C8H5FO4 [P21/m, No. 11] by r2SCAN+rVV10 -> energy offset between the first and second valence bands 0.00 eV
TlAc(BO3)2 [C2/c] by DFT-r2SCAN -> energy offset between the first and second valence bands 0.00 eV
CaSO4 (calcium sulfate) [I41/a, No. 88] by DFT-r2SCAN -> energy offset between the first and second valence bands 0.13 eV
ZrSn(PO4)2 [C2/m] by DFT-r2SCAN -> energy offset between the first and second valence bands 0.83 eV
CsK2Au3 [P4/mmm] by DFT-r2SCAN -> energy offset between the first and second valence bands 1.27 eV
Ac2ZrP2N6 [R-3m, No. 166] by DFT-r2SCAN -> energy offset between the first and second valence bands 0.65 eV
RbZnBrCl2 [P21/m] by r2SCAN+rVV10 -> energy offset between the first and second valence bands 0.00 eV
C5H7I3N2 [P-1, No. 2] by r2SCAN+rVV10 -> energy offset between the first and second valence bands 0.18 eV